[LDA] Ba2TiS2Se2 (I4/mmm) (remark: doubtful: it includes the strain energy of another functional's geometry): ΔEf = -2.01 eV per atom
[optB88-vdW] rhombohedral In5NP3As (R3m) (remark: doubtful: it includes the strain energy of another functional's geometry): ΔEf = -0.06 eV per atom
[LDA] trigonal ordered GeS1.5Te0.5 (P3m1) (remark: doubtful: it includes the strain energy of another functional's geometry): ΔEf = -0.23 eV per atom
[MACE-MPA-0 (machine-learned potential)] orthorhombic Ca2ZnO3 (Immm): ΔEf = -2.50 eV per atom
[HSE06] tetragonal Mo2IrRh (P4/mmm): ΔEf = -0.29 eV per atom
[r2SCAN+rVV10+SOC] rhombohedral PbCdS2 (R-3m): ΔEf = -0.69 eV per atom
[PBEsol] hexagonal PtAgIn6 (P-6m2): ΔEf = 0.01 eV per atom
[HSE06] cubic ordered Sr0.75Ca0.25O (Pm-3m): ΔEf = -2.79 eV per atom